1. TiPd7 (I4/mmm): r2SCAN E_form -0.4 eV atom⁻¹
2. L12 VPd3, (111) surface plane, 11.1 Å thick layer: PBEsol workfunction 5.0 eV